Relaxed structures from a DFT study of Si on Hf's site near the interface of monoclinic HfO2(001) on amorphous SiO2

They can include metastable forms and reference structures, such as a clean host or a free molecule. Learned potentials proposed many of the starting structures, and made any amorphous part.

A periodic cell (Hf49O178Si40, charge -2), relaxed in r2SCAN:
267
Lattice="11.4649 0 0 0.1224 11.5557 0 0 0 26.6217" pbc="T T T"
O 0.527 4.073 0.009
O 10.506 1.823 0.092
O 1.106 6.721 0.113
O 2.853 8.624 0.093
O 7.926 8.824 0.105
O 3.456 11.312 0.072
O 6.194 4.164 0.297
O 2.776 2.295 0.481
O 9.642 5.296 0.49
O 0.571 9.311 0.505
O 7.46 0.237 0.625
Hf 5.675 11.405 0.745
O 5.415 7.029 0.761
Hf 3.504 6.768 0.992
Hf 9.983 9.011 0.983
Hf 0.789 2.24 1.219
Hf 7.791 4.473 1.256
Hf 9.132 0.775 1.408
Hf 4.767 3.187 1.411
Hf 0.131 5.582 1.55
Hf 2.409 10.096 1.558
Hf 6.815 7.955 1.684
O 1.209 0.321 1.76
O 8.346 2.669 1.807
O 3.667 4.884 1.751
O 5.899 9.72 1.894
O 10.611 7.344 1.972
O 5.516 1.426 2.351
O 10.139 10.673 2.383
O 0.916 3.811 2.475
O 7.759 6.157 2.45
O 3.323 8.362 2.559
O 10.85 1.752 2.742
O 1.723 6.3 2.667
O 8.615 8.657 2.724
O 3.903 10.972 2.736
O 6.339 3.994 2.822
O 3.582 2.83 3.207
O 10.341 5.112 3.213
O 8.166 0.545 3.285
O 1.274 9.749 3.26
O 5.885 7.561 3.496
Hf 0.252 0.004 3.669
Hf 7.182 2.285 3.712
Hf 2.621 4.622 3.702
Hf 9.504 6.954 3.713
Hf 4.856 9.356 3.755
Hf 3.975 1.051 4.042
Hf 1.815 7.885 4.124
Hf 8.686 10.287 4.101
Hf 10.921 3.358 4.169
Hf 6.316 5.67 4.196
O 1.973 0.716 4.417
O 8.886 3.022 4.519
O 4.405 5.221 4.506
O 11.238 7.569 4.527
O 6.676 10.014 4.461
O 1.389 3.428 4.907
O 5.891 1.307 5.031
O 10.57 10.529 5.041
O 8.227 5.925 5.122
O 2.249 6.15 5.154
O 3.683 8.311 5.155
O 11.149 1.457 5.343
O 4.401 10.748 5.342
O 6.635 3.756 5.397
O 8.953 8.379 5.376
O 3.621 2.009 5.928
O 1.372 8.91 5.942
O 8.295 11.292 5.919
O 10.481 4.41 5.973
O 5.946 6.588 6.062
Hf 1.595 1.825 6.306
Hf 10.856 8.601 6.323
Hf 6.296 10.967 6.298
Hf 8.477 4.043 6.358
Hf 3.88 6.319 6.375
Hf 9.927 0.408 6.707
Hf 5.329 2.743 6.726
Hf 3.111 9.677 6.728
Hf 7.687 7.338 6.793
Si 0.307 5.148 6.915
O 2.114 11.459 7.039
O 8.963 2.223 7.135
O 4.376 4.495 7.137
O 6.728 9.131 7.111
O 11.103 6.763 7.188
O 10.874 10.244 7.639
O 6.245 1.035 7.66
O 4.034 8.028 7.735
O 8.536 5.648 7.789
O 1.784 3.07 7.945
O 4.79 10.55 7.931
O 0.017 1.258 7.967
O 7.023 3.617 8.015
O 2.672 5.992 8.127
O 9.309 8.195 8.073
O 8.813 0.066 8.519
O 2.014 9.311 8.511
O 4.381 2.446 8.596
O 11.082 4.67 8.557
O 6.642 7.033 8.697
Hf 7.923 1.866 8.907
Hf 3.281 4.201 8.944
Hf 5.651 8.813 8.93
Hf 1.1 11.123 8.858
Hf 10.184 6.517 9.097
Hf 4.718 0.604 9.29
Hf 9.371 9.837 9.347
Hf 0.212 2.874 9.369
Hf 7.067 5.198 9.436
Hf 2.518 7.555 9.428
O 2.718 0.249 9.69
O 7.387 9.53 9.746
O 9.642 2.415 9.894
O 5.089 4.875 9.9
O 0.512 7.126 9.875
O 11.252 10.135 10.201
O 6.601 0.832 10.27
O 2.034 3.183 10.43
O 8.928 5.393 10.428
O 4.423 7.732 10.402
O 7.337 3.291 10.55
O 5.132 10.227 10.524
O 0.475 0.997 10.552
O 2.802 5.606 10.678
O 9.679 7.909 10.755
O 4.33 1.593 11.117
O 2.095 8.864 11.13
O 11.245 3.933 11.234
O 8.965 10.956 11.151
Hf 2.325 1.211 11.541
Hf 9.225 3.627 11.576
Hf 4.691 5.914 11.623
O 6.697 6.13 11.55
Hf 7.058 10.449 11.605
Hf 0.12 8.258 11.694
Hf 6.138 2.197 11.796
Hf 10.753 11.533 11.812
Hf 3.833 9.475 11.902
Hf 1.57 4.572 12.046
Hf 8.409 7.021 12.368
O 7.548 8.761 12.403
O 3.038 11.155 12.414
O 5.001 3.838 12.517
O 1.442 6.902 12.597
O 11.019 9.842 12.717
O 9.646 1.653 12.807
O 7.209 0.663 12.896
O 2.534 2.862 12.916
O 3.988 7.751 13.037
O 0.685 0.666 13.149
O 7.607 3.072 13.066
O 9.351 4.926 13.105
O 5.471 10.486 13.108
O 10.476 7.073 13.187
O 3.283 5.412 13.294
Si 8.254 1.704 13.645
Si 4.003 3.072 13.566
Si 2.704 6.902 13.598
O 4.782 1.575 13.662
O 0.477 4.771 13.682
Si 10.59 5.581 13.934
Si 5.036 0.02 14.256
O 1.593 9.824 14.284
O 8.065 6.915 14.372
Si 0.828 11.293 14.455
O 3.905 3.534 15.071
O 2.282 7.401 15.095
O 3.949 10.983 15.122
O 10.788 11.044 15.067
O 8.209 1.668 15.278
O 6.141 0.224 15.417
O 10.399 5.399 15.548
Si 1.581 8.793 15.544
O 8.927 9.142 15.539
O 1.533 0.42 15.703
Si 8.216 7.678 15.755
O 11.489 8.642 15.944
Si 10.327 9.788 15.988
Si 6.899 1.377 16.233
Si 2.891 11.109 16.312
O 6.011 2.735 16.45
O 6.757 7.861 16.418
Si 4.623 3.587 16.493
O 2.394 9.599 16.714
O 4.804 5.163 16.798
O 9.034 6.943 16.988
Si 10.25 5.886 17.07
O 3.542 2.978 17.522
O 10.205 10.335 17.493
O 3.4 0.317 17.583
O 0.152 6.596 17.577
O 7.221 0.787 17.711
O 4.562 7.722 17.662
Si 6.077 8.326 17.784
Si 4.199 6.157 17.928
O 6.316 9.913 17.878
O 2.618 5.986 18.105
O 10.006 4.723 18.225
Si 3.074 1.699 18.369
O 1.495 1.737 18.683
Si 7.034 11.092 18.721
Si 1.21 6.387 18.768
Si 10.062 10.595 19.062
O 6.643 7.707 19.19
O 4.951 5.683 19.278
O 10.738 0.39 19.436
O 8.467 10.693 19.39
O 1.371 7.74 19.619
O 3.965 1.744 19.7
Si 10.704 4.412 19.686
O 0.654 5.207 19.726
Si 0.379 1.493 19.837
O 10.767 9.393 19.897
O 5.944 11.4 19.874
O 11.006 2.858 19.976
Si 6.13 6.447 20.066
O 7.372 5.462 20.311
O 1.828 10.165 20.436
Si 0.751 8.941 20.48
Si 4.821 0.809 20.691
O 9.79 4.891 20.935
O 1.184 1.037 21.189
O 5.845 1.744 21.503
O 5.465 6.843 21.498
O 3.679 0.016 21.564
Si 8.317 5.043 21.557
Si 2.194 11.271 21.583
O 5.214 4.214 21.982
O 0.573 8.498 22.029
O 7.745 3.622 22.151
Si 6.243 3.025 22.385
Si 5.023 5.715 22.581
O 8.273 6.235 22.672
O 1.697 10.64 23.007
O 3.534 5.856 23.117
Si 0.735 9.354 23.398
O 6.065 2.484 23.903
O 6.002 5.829 23.859
O 10.747 9.815 23.902
Si 7.38 6.631 23.994
O 10.118 0.693 24.317
O 1.695 4.664 24.314
O 7.073 8.186 24.252
O 11.227 2.967 24.388
O 8.261 10.406 24.491
O 3.546 1.424 24.578
Si 3.197 5.173 24.568
O 1.337 8.442 24.577
O 10.693 5.49 24.714
Si 9.791 10.758 24.794
Si 4.811 2.432 24.913
O 4.14 3.89 24.894
Si 0.318 4.349 25.033
Si 11.096 1.596 25.195
O 8.147 6.039 25.285
Si 7.25 9.425 25.315
O 1.133 1.037 25.617
O 3.416 6.198 25.731
O 5.926 10.215 25.73
Si 9.691 6.224 25.752
Si 2.761 1.079 25.966
O 10.127 7.74 25.961
Si 1.355 8.22 26.181
O 5.228 1.839 26.374
O 9.974 10.751 26.401

A periodic cell (Hf49O178Si40), relaxed in r2SCAN:
267
Lattice="11.4649 0 0 0.1224 11.5557 0 0 0 26.6217" pbc="T T T"
O 0.51 4.083 0.025
O 10.465 1.826 0.081
O 2.891 8.65 0.057
O 7.927 8.828 0.115
O 3.432 11.323 0.077
O 6.137 4.165 0.323
O 1.209 6.742 0.272
O 2.759 2.299 0.487
O 9.626 5.29 0.536
O 0.584 9.304 0.494
O 7.435 0.233 0.642
O 5.472 7.011 0.695
Hf 5.656 11.398 0.712
Hf 3.569 6.771 0.92
Hf 9.983 9.013 0.977
Hf 0.758 2.224 1.184
Hf 7.741 4.495 1.268
Hf 9.105 0.783 1.406
Hf 4.704 3.185 1.388
Hf 2.392 10.096 1.518
Hf 0.114 5.584 1.594
Hf 6.808 7.975 1.675
O 1.176 0.311 1.765
O 8.285 2.687 1.835
O 3.581 4.908 1.766
O 5.825 9.699 1.898
O 10.622 7.359 2.017
O 5.467 1.432 2.357
O 10.098 10.683 2.389
O 0.868 3.778 2.479
O 7.707 6.162 2.474
O 3.229 8.329 2.536
O 10.806 1.744 2.721
O 8.588 8.654 2.72
O 3.847 10.932 2.76
O 6.245 4.014 2.856
O 1.584 6.209 3.002
O 3.52 2.8 3.19
O 10.281 5.101 3.213
O 1.196 9.724 3.229
O 8.138 0.567 3.302
O 5.804 7.528 3.477
Hf 0.203 0.015 3.659
Hf 7.142 2.3 3.709
Hf 2.547 4.502 3.73
Hf 9.445 6.946 3.706
Hf 4.781 9.297 3.747
Hf 3.953 1.014 4.03
Hf 10.888 3.338 4.127
Hf 1.666 7.981 4.093
Hf 8.626 10.293 4.089
Hf 6.202 5.673 4.225
O 1.944 0.672 4.418
O 6.618 9.996 4.442
O 8.872 3.071 4.537
O 4.156 5.382 4.566
O 11.159 7.573 4.57
O 1.334 3.337 4.906
O 5.859 1.28 5.021
O 10.522 10.518 5.034
O 8.144 5.921 5.111
O 3.513 8.142 5.151
O 11.107 1.436 5.315
O 4.346 10.647 5.342
O 6.594 3.76 5.403
O 8.886 8.379 5.372
O 1.702 5.721 5.846
O 3.609 1.996 5.904
O 10.643 4.539 5.922
O 1.301 8.975 5.916
O 8.263 11.273 5.928
O 5.874 6.567 6.089
Hf 1.58 1.77 6.301
Hf 8.467 4.076 6.347
Hf 10.773 8.694 6.311
Hf 6.258 10.946 6.293
Hf 3.787 6.291 6.482
Hf 9.89 0.43 6.702
Hf 5.308 2.718 6.73
Hf 3.064 9.633 6.746
Si 0.335 5.383 6.775
Hf 7.642 7.33 6.786
O 2.126 11.431 7.046
O 8.985 2.266 7.105
O 6.709 9.12 7.103
O 4.385 4.499 7.162
O 11.234 6.874 7.177
O 6.245 1.034 7.646
O 10.861 10.293 7.643
O 8.61 5.668 7.745
O 1.796 3.166 7.813
O 4.015 7.997 7.757
O 0.061 1.286 7.929
O 4.78 10.532 7.93
O 7.044 3.648 7.983
O 9.357 8.204 8.049
O 2.621 5.963 8.21
O 11.383 4.798 8.343
O 8.828 0.108 8.525
O 1.994 9.297 8.524
O 4.37 2.429 8.58
O 6.671 7.037 8.688
Hf 7.93 1.899 8.898
Hf 5.661 8.82 8.948
Hf 1.103 11.136 8.868
Hf 3.318 4.186 8.989
Hf 10.219 6.558 9.094
Hf 4.728 0.592 9.298
Hf 0.258 2.921 9.294
Hf 7.091 5.211 9.443
Hf 9.384 9.861 9.357
Hf 2.527 7.567 9.491
O 2.721 0.256 9.677
O 7.399 9.548 9.726
O 9.683 2.519 9.782
O 5.119 4.873 9.905
O 0.532 7.12 9.911
O 11.269 10.153 10.198
O 6.616 0.855 10.255
O 8.993 5.382 10.337
O 2.047 3.18 10.366
O 4.454 7.745 10.412
O 0.473 1.036 10.526
O 7.372 3.297 10.532
O 5.146 10.24 10.526
O 2.858 5.601 10.719
O 9.699 7.92 10.734
O 4.338 1.611 11.095
O 11.274 4.013 11.121
O 8.983 10.972 11.138
O 2.119 8.85 11.16
Hf 2.333 1.212 11.536
Hf 9.262 3.638 11.541
O 6.749 6.116 11.524
Hf 7.072 10.476 11.607
Hf 4.725 5.905 11.667
Hf 0.134 8.248 11.731
Hf 6.151 2.211 11.799
Hf 10.777 11.54 11.813
Hf 3.872 9.47 11.929
Hf 1.577 4.586 12.046
Hf 8.417 7.045 12.397
O 7.544 8.779 12.385
O 3.049 11.152 12.378
O 5.019 3.857 12.522
O 1.466 6.875 12.615
O 11.016 9.841 12.707
O 9.664 1.692 12.754
O 7.238 0.684 12.875
O 2.552 2.876 12.875
O 7.626 3.095 13.041
O 9.354 4.959 13.046
O 4.022 7.711 13.027
O 0.706 0.66 13.138
O 5.485 10.508 13.1
O 10.493 7.081 13.194
O 3.296 5.389 13.328
O 4.806 1.593 13.625
Si 8.278 1.733 13.629
Si 4.008 3.088 13.57
O 0.447 4.736 13.643
Si 2.73 6.885 13.623
Si 10.582 5.576 13.93
Si 5.057 0.046 14.256
O 1.612 9.829 14.274
O 8.078 6.928 14.371
Si 0.85 11.299 14.462
O 3.88 3.486 15.087
O 2.314 7.417 15.101
O 3.958 11.024 15.104
O 10.805 11.046 15.054
O 8.235 1.692 15.257
O 6.174 0.247 15.394
O 10.386 5.369 15.53
O 8.961 9.135 15.531
Si 1.612 8.811 15.552
O 1.55 0.434 15.701
Si 8.241 7.681 15.771
O 11.524 8.657 15.955
Si 10.351 9.794 15.995
Si 6.924 1.398 16.226
Si 2.917 11.139 16.318
O 6.029 2.753 16.423
O 6.783 7.86 16.421
Si 4.631 3.591 16.497
O 2.434 9.623 16.705
O 4.8 5.176 16.754
O 9.065 6.93 16.981
Si 10.267 5.855 17.067
O 0.189 6.547 17.536
O 10.22 10.343 17.494
O 3.433 0.347 17.578
O 3.579 2.998 17.561
O 7.234 0.799 17.698
O 4.585 7.726 17.656
Si 6.097 8.333 17.787
Si 4.225 6.159 17.914
O 6.34 9.92 17.859
O 2.648 5.989 18.117
O 10.019 4.704 18.228
Si 3.099 1.713 18.396
O 1.519 1.734 18.705
Si 7.046 11.102 18.711
Si 1.225 6.369 18.756
Si 10.072 10.6 19.067
O 5.006 5.665 19.241
O 6.666 7.716 19.192
O 10.762 0.384 19.441
O 8.477 10.709 19.384
O 1.347 7.73 19.601
O 3.977 1.74 19.734
Si 10.722 4.395 19.692
O 0.67 5.192 19.717
Si 0.4 1.481 19.855
O 10.759 9.39 19.905
O 5.949 11.396 19.86
O 11.027 2.846 19.998
Si 6.159 6.443 20.052
O 7.402 5.467 20.325
Si 0.739 8.921 20.48
O 1.828 10.133 20.453
Si 4.83 0.782 20.705
O 9.812 4.879 20.946
O 1.196 1.007 21.211
O 5.858 1.696 21.539
O 5.47 6.822 21.482
Si 8.339 5.022 21.564
Si 2.203 11.236 21.596
O 3.812 11.535 21.575
O 5.231 4.185 21.969
O 0.558 8.467 22.032
O 7.761 3.598 22.152
Si 6.261 3 22.38
Si 5.03 5.688 22.552
O 8.29 6.193 22.71
O 1.71 10.592 23.028
O 3.532 5.807 23.08
Si 0.742 9.307 23.402
O 6.068 2.493 23.917
O 5.985 5.812 23.855
O 10.766 9.781 23.945
Si 7.372 6.596 24.004
O 10.115 0.673 24.308
O 1.681 4.673 24.331
O 7.08 8.157 24.268
O 11.21 2.971 24.39
Si 3.195 5.161 24.536
O 8.265 10.39 24.497
O 3.531 1.422 24.572
O 1.318 8.362 24.586
O 10.681 5.49 24.748
Si 9.796 10.739 24.793
Si 4.804 2.428 24.901
O 4.117 3.88 24.928
Si 0.306 4.346 25.041
Si 11.067 1.597 25.181
O 8.12 6.019 25.327
Si 7.251 9.405 25.305
O 1.109 1.065 25.649
O 3.422 6.216 25.681
O 5.926 10.197 25.734
Si 9.666 6.2 25.782
Si 2.747 1.091 25.956
O 10.139 7.703 26.015
Si 1.388 8.205 26.19
O 5.204 1.826 26.374
O 9.965 10.75 26.411

A periodic cell (Hf49O178Si40), relaxed in r2SCAN:
267
Lattice="11.4649 0 0 0.1224 11.5557 0 0 0 26.6217" pbc="T T T"
O 0.53 4.062 0.011
O 10.497 1.819 0.096
O 1.141 6.714 0.149
O 2.872 8.617 0.096
O 7.939 8.823 0.117
O 3.451 11.297 0.085
O 6.182 4.144 0.311
O 2.788 2.275 0.499
O 9.647 5.282 0.517
O 0.585 9.295 0.507
O 7.46 0.242 0.639
Hf 5.679 11.395 0.715
O 5.445 7.006 0.766
Hf 3.532 6.754 0.966
Hf 9.998 8.996 0.976
Hf 0.795 2.221 1.2
Hf 7.781 4.47 1.257
Hf 9.137 0.767 1.404
Hf 4.746 3.173 1.394
Hf 0.137 5.572 1.544
Hf 2.412 10.073 1.555
Hf 6.828 7.961 1.679
O 1.2 0.293 1.776
O 8.347 2.67 1.836
O 3.652 4.877 1.752
O 5.89 9.715 1.904
O 10.631 7.339 2.002
O 5.51 1.427 2.369
O 10.145 10.67 2.406
O 0.91 3.795 2.464
O 7.767 6.152 2.467
O 3.323 8.342 2.57
O 10.851 1.74 2.742
O 1.715 6.276 2.725
O 8.624 8.654 2.736
O 6.337 3.996 2.84
O 3.886 10.96 2.755
O 3.563 2.825 3.203
O 10.352 5.105 3.248
O 8.176 0.543 3.303
O 1.273 9.711 3.283
O 5.903 7.564 3.505
Hf 7.189 2.284 3.708
Hf 2.618 4.612 3.7
Hf 9.507 6.947 3.712
Hf 4.856 9.342 3.746
Hf 0.359 11.514 3.653
Hf 3.988 1.048 4.013
Hf 10.92 3.335 4.117
Hf 1.813 7.851 4.134
Hf 8.691 10.276 4.103
Hf 6.322 5.674 4.186
O 1.956 0.725 4.427
O 4.381 5.286 4.493
O 6.68 10.014 4.478
O 8.897 3.045 4.556
O 11.24 7.537 4.573
O 1.36 3.434 4.887
O 5.873 1.313 5.039
O 8.249 5.896 5.139
O 10.573 10.476 5.066
O 3.673 8.27 5.156
O 11.138 1.423 5.329
O 2.159 6.077 5.268
O 4.4 10.731 5.343
O 6.631 3.758 5.414
O 8.97 8.355 5.4
O 3.586 2.064 5.881
O 8.3 11.32 5.923
O 1.382 8.897 5.96
O 10.602 4.33 6.055
O 5.96 6.593 6.059
Hf 1.577 1.805 6.209
Hf 10.899 8.549 6.338
Hf 6.294 10.971 6.293
Hf 8.463 4.043 6.373
Hf 3.866 6.345 6.362
Hf 9.916 0.4 6.702
Hf 5.293 2.753 6.705
Hf 3.123 9.675 6.724
Hf 7.679 7.332 6.783
O 2.134 11.461 7.025
O 4.383 4.533 7.145
O 6.762 9.143 7.12
O 9.003 2.246 7.177
Si 0.154 4.908 7.2
O 11.382 6.553 7.238
O 1.336 3.734 7.53
O 10.891 10.272 7.634
O 6.211 1.08 7.668
O 4.045 8.03 7.742
O 8.555 5.662 7.794
O 0.161 1.344 7.948
O 4.801 10.555 7.922
O 7.017 3.628 8.017
O 9.471 8.156 8.034
O 2.616 6.02 8.11
O 8.833 0.086 8.52
O 4.162 2.422 8.486
O 2.01 9.309 8.51
O 10.875 4.634 8.675
O 6.675 7.049 8.708
Hf 1.107 11.115 8.847
Hf 7.903 1.872 8.915
Hf 5.661 8.824 8.931
Hf 3.32 4.29 8.953
Hf 10.159 6.556 9.173
Hf 4.689 0.626 9.266
Hf 9.39 9.849 9.349
Hf 0.105 2.835 9.423
Hf 2.512 7.576 9.443
Hf 7.073 5.214 9.453
O 2.708 0.231 9.681
O 7.408 9.534 9.725
O 5.074 4.888 9.877
O 0.51 7.093 9.918
O 9.614 2.376 9.958
O 1.981 3.186 10.197
O 11.259 10.141 10.202
O 6.574 0.847 10.255
O 4.42 7.742 10.398
O 0.455 0.999 10.545
O 8.925 5.415 10.47
O 5.135 10.234 10.508
O 7.324 3.304 10.557
O 2.814 5.599 10.679
O 9.671 7.939 10.748
O 4.303 1.658 11.049
O 2.095 8.86 11.137
O 8.962 10.965 11.13
O 11.23 3.878 11.278
Hf 2.318 1.202 11.517
Hf 9.184 3.62 11.64
O 6.684 6.12 11.55
Hf 7.054 10.456 11.594
Hf 4.683 5.924 11.662
Hf 0.121 8.266 11.72
Hf 6.115 2.195 11.804
Hf 10.739 11.541 11.832
Hf 3.851 9.468 11.901
Hf 1.529 4.604 12.04
Hf 8.391 7.028 12.398
O 7.519 8.761 12.38
O 3.04 11.16 12.363
O 4.998 3.858 12.514
O 1.452 6.887 12.589
O 10.981 9.841 12.714
O 9.628 1.657 12.826
O 2.525 2.903 12.805
O 7.198 0.664 12.881
O 3.996 7.713 13.013
O 0.695 0.665 13.134
O 7.588 3.066 13.073
O 9.344 4.922 13.138
O 5.455 10.497 13.086
O 10.472 7.066 13.165
O 3.271 5.396 13.307
Si 3.97 3.094 13.543
O 4.749 1.583 13.595
Si 2.702 6.892 13.613
Si 8.232 1.694 13.668
O 0.476 4.793 13.679
Si 10.583 5.593 13.96
Si 5.012 0.034 14.238
O 1.583 9.835 14.266
O 8.076 6.939 14.376
Si 0.828 11.309 14.462
O 10.781 11.061 15.048
O 3.817 3.468 15.063
O 2.28 7.42 15.087
O 3.916 11.002 15.082
O 8.181 1.67 15.29
O 6.114 0.249 15.389
Si 1.577 8.814 15.542
O 8.926 9.162 15.538
O 10.409 5.418 15.562
O 1.528 0.438 15.702
Si 8.22 7.7 15.774
O 11.485 8.662 15.932
Si 10.325 9.812 15.993
Si 6.858 1.389 16.241
Si 2.892 11.131 16.31
O 5.965 2.746 16.414
O 6.755 7.863 16.411
Si 4.567 3.585 16.479
O 4.74 5.171 16.725
O 2.398 9.62 16.7
O 9.046 6.963 16.991
Si 10.261 5.904 17.094
O 3.515 2.995 17.541
O 10.219 10.368 17.49
O 3.427 0.341 17.558
O 0.167 6.612 17.58
O 4.56 7.719 17.646
O 7.167 0.797 17.712
Si 6.07 8.327 17.782
Si 4.2 6.152 17.905
O 6.303 9.914 17.86
O 2.625 5.991 18.126
O 10.011 4.741 18.238
Si 3.074 1.699 18.383
O 1.496 1.693 18.697
Si 7.011 11.088 18.721
Si 1.218 6.399 18.782
Si 10.054 10.604 19.066
O 5.005 5.647 19.213
O 6.646 7.707 19.18
O 8.454 10.696 19.368
O 10.721 0.395 19.466
O 1.375 7.757 19.625
O 3.974 1.737 19.705
Si 10.715 4.418 19.698
O 0.657 5.222 19.738
Si 0.376 1.487 19.855
O 10.755 9.392 19.889
O 5.926 11.373 19.881
O 11.023 2.865 19.97
Si 6.144 6.431 20.041
O 7.394 5.465 20.319
Si 0.738 8.949 20.484
O 1.809 10.176 20.451
Si 4.817 0.793 20.701
O 9.804 4.883 20.953
O 1.173 1.043 21.217
O 5.854 1.715 21.513
O 5.448 6.814 21.464
O 3.669 0.018 21.581
Si 8.33 5.03 21.564
Si 2.184 11.275 21.6
O 5.217 4.189 21.976
O 0.554 8.501 22.034
O 7.751 3.609 22.154
Si 6.252 3.006 22.377
Si 5.025 5.694 22.557
O 8.288 6.21 22.697
O 1.691 10.636 23.028
O 3.537 5.827 23.105
Si 0.739 9.341 23.404
O 5.994 5.82 23.846
O 6.067 2.477 23.906
Si 7.379 6.603 24
O 10.759 9.788 23.951
O 10.124 0.677 24.326
O 1.698 4.669 24.326
O 7.088 8.162 24.269
O 11.233 2.957 24.386
O 8.267 10.4 24.508
O 3.544 1.407 24.582
Si 3.208 5.16 24.557
O 1.347 8.415 24.579
O 10.686 5.476 24.73
Si 9.798 10.746 24.807
Si 4.813 2.417 24.904
O 4.132 3.872 24.925
Si 0.321 4.339 25.03
Si 11.093 1.592 25.194
O 8.131 6.016 25.315
Si 7.261 9.405 25.312
O 1.13 1.049 25.657
O 3.437 6.195 25.718
O 5.935 10.192 25.741
Si 9.68 6.198 25.764
Si 2.767 1.066 25.968
O 10.131 7.709 25.995
Si 1.376 8.206 26.178
O 5.226 1.816 26.373
O 9.973 10.749 26.425
